4H-SiC (space group P63mc), Au on Si's site, 4H polytype, charge -2, spin 1/2, on the hexagonal site of Si, about Cs symmetry, nucleus: Si with 4 C at 1.80 to 1.90 Å, 3.12 Å from the atom with the most spin, mean of 2 alike by hybrid DFT (HSE06) (remark: the isotropic part lacks core polarization) => isotropic ²⁹Si hyperfine coupling a -10.0 MHz, axial ²⁹Si hyperfine coupling b (A∥ = a + 2b) -0.76 MHz